Computed values

Calculations on splitting of surface-bound Ir(C$_2$H$_4$)$_2$(acac) into Ir(C$_2$H$_4$)$_2$* and acac* at Ir(100) (acac: acetylacetonate) with harmonic transition-state theory on r²SCAN+rVV10//rev-vdW-DF2 (remark: the same calculation in rev-vdW-DF2 missed its lab check on barriers; it probably has a faster way to split; DFT didn't follow the whole path) yield a log10 of the forward rate constant in s⁻¹ (200 °C) of 10.7, a log10 of the forward rate constant in s⁻¹ (300 °C) of 11.2, a log10 of the forward rate constant in s⁻¹ (400 °C) of 11.5 and a log10 of the reaction probability per collision from the gas (300 °C) of 0.0.